With r2SCAN, we obtain for Ga1 Mg1 N1 (P4/nmm) a daylight transmission at 10 nm thickness of 55 %.
Calculations on Mg2Ir5InSi2 (P4/mbm) with r2SCAN yield a daylight transmission at 10 nm thickness of 28 %.
Calculations on Ba3CaSb2O6 (P-3m1) with r2SCAN yield a daylight transmission at 10 nm thickness of 73 %.
With r²SCAN+rVV10, we obtain for Ba1 Bi1 P1 (Cmcm) a daylight transmission at 10 nm thickness of 56 %.
With r2SCAN, we obtain for As1 Se1 Sm1 (P4/nmm) a daylight transmission at 10 nm thickness of 60 %.
Calculations on Ge2 Mg1 Pt2 Sr1 (P3̄m1) with r2SCAN yield a daylight transmission at 10 nm thickness of 43 %.
Calculations on Mg2Pd2Al (Immm) with r2SCAN yield a daylight transmission at 10 nm thickness of 38 %.
Calculations on Na2 Se4 Sn1 Zr1 (P2/m) with r²SCAN+rVV10 yield a daylight transmission at 10 nm thickness of 62 %.
Calculations on Ag1 F5 Na1 (C2/c) with r2SCAN yield a daylight transmission at 10 nm thickness of 82 %.
Calculations on CaCuGe (P-6m2) with r2SCAN yield a daylight transmission at 10 nm thickness of 45 %.
With r²SCAN+rVV10, we obtain for Pt1 Sb1 Sr1 (P6̄m2) a daylight transmission at 10 nm thickness of 52 %.
Calculations on Ag2 Sb1 Te1 (Amm2) with r2SCAN yield a daylight transmission at 10 nm thickness of 40 %.
Calculations on Ge1 Se1 Y1 (P4/nmm) with r2SCAN yield a daylight transmission at 10 nm thickness of 50 %.
With r2SCAN, we obtain for Mg2Pt2Sn (Immm) a daylight transmission at 10 nm thickness of 43 %.
With r2SCAN, we obtain for ordered Ba₀.₅Sr₀.₅PdP (P3̄m1) a daylight transmission at 10 nm thickness of 49 %.
Calculations on Ca1 Cu1 P2 (Fmm2) with r2SCAN yield a daylight transmission at 10 nm thickness of 54 %.
Calculations on Ba1 Bi1 F2 Sr1 (I4mm) with r²SCAN+rVV10 yield a daylight transmission at 10 nm thickness of 86 %.
Calculations on B1 Ir1 (P6̄m2) with r2SCAN yield a daylight transmission at 10 nm thickness of 26 %.
With r²SCAN+rVV10, we obtain for Ba1 Sb1 Sn1 (P6̄m2) a daylight transmission at 10 nm thickness of 38 %.
With r²SCAN+rVV10, we obtain for Ho2 Te5 (Cmcm) a daylight transmission at 10 nm thickness of 59 %.
Calculations on Au1 N1 Pt1 Sr2 (P4/mmm) with r2SCAN yield a daylight transmission at 10 nm thickness of 57 %.
With r²SCAN+rVV10, we obtain for La1 O1 Sb1 Se2 (P4/nmm) a daylight transmission at 10 nm thickness of 40 %.
With r2SCAN, we obtain for Ca2 Ir1 N2 Rh1 (Pmmm) a daylight transmission at 10 nm thickness of 51 %.
Calculations on Cu3 Si1 Sr2 (Pmm2) with r2SCAN yield a daylight transmission at 10 nm thickness of 35 %.